{"formula": "*CH2CHO + *O → *CHCHO + *OH on Mo(321)", "xc": "rev-vdW-DF2", "remark": "not checked against measurements", "ΔrE for separately adsorbed species [eV]": 0.33}
{"formula": "bare Ru(0001) surface", "case": "reaction Hf(NMe2)4 → Hf(NMe2)3* + NMe2* (Hf(NMe2)4 = tetrakis(dimethylamido)hafnium) at a full inhibitor layer of C6H6 (bound by C6H6 → C6H6*; 2.5 per nm²), 1.57 nm² cell", "xc": "optB88-vdW//r2SCAN+rVV10", "remark": "not checked against measurements; the inhibitors move aside, over an unknown barrier", "ΔE_rxn (separated reactants → adsorbed products) [eV]": 0.19}